DFT results

At the r2SCAN, against HSE06's band edges level, a carbon interstitial (Cᵢ) in monoclinic BiScO₃ shows a donor CTL below the CB minimum of 1.07 eV and a deepest defect level measured from the nearest band edge of 1.22 eV.

At the B3LYP level, Au₃₂SeS₁₅ [P4̄3m] shows a calculated band gap of 3.18 eV.

At the HSE06+D3 level, SiAs4Se8 [F-43m] shows a calculated band gap of 1.03 eV.

According to HSE06, PbSb₄Te₇ [P3̄m1] has a calculated smallest direct gap of 0.33 eV and a calculated electronic band gap E_g with SOC included of 0.16 eV.

At the HSE06, with the vacuum from r2SCAN+rVV10 level, the (11-1) surface of BiAuMo2O8 [C2/m] shows an ionisation energy calculated with HSE06 of 7.78 eV and an EA (HSE06, most stable surface) of 4.98 eV.

According to r2SCAN, Ga₂SiTe [P4̄m2] has a ΔE_f of -0.18 eV/atom.

According to r2SCAN+D4, SbSiTe₃ [R3̄] has a ΔE_f of -0.14 eV/atom.

According to HSE06, Ba₂(O₂)F₂ [C2/m] has a calculated smallest direct gap of 5.06 eV.

According to r2SCAN, La₂Al₂Sn [P4/mbm] has a bulk modulus B of 56 GPa.

According to r2SCAN, TmBiO3 [Ibca] has a bulk modulus B of 129 GPa.

According to the study of a molecule's splitting in DFT (r2SCAN, on a path from the gas that only a learned potential relaxed), the monoclinic Fe₄Al₁₃ (001) surface (remark: on the first side of (001)) has a r2SCAN activation energy for CO₂ dissociation from the gas phase of 0.00 eV.

At the r2SCAN level, the ScNi₃Si₂ (113̄) surface [C2/m] shows a vacuum work function of 4.60 eV.

At the r2SCAN level, the LiLaW₂O₈ (100) surface [P1̄] shows an E_ads(H₂O) on a metal or metalloid ion of -0.94 eV, an E_ads(NH₃) on a metal or metalloid ion of -0.88 eV and an adsorption energy difference (H₂O minus NH₃) at a metal or metalloid cation site of -0.06 eV.

According to r2SCAN, Hf₁₃Ti₂₆C₂₆N [P3̄] (nonmagnetic calculation) has a ΔE_f of -0.90 eV/atom.

At the r2SCAN+rVV10 level, the TlPb₄Se₅ (001) surface [I4/mmm] shows a vacuum work function of 4.71 eV.

At the HSE06+D3 level, Mg₂TeCl₂ [R3̄m] shows a calculated smallest direct gap of 2.33 eV, a calculated electronic band gap E_g with SOC included of 1.69 eV, a density of 3.55 g/cm^3 and an energy above the lowest-energy combination of other phases of 103 meV atom⁻¹.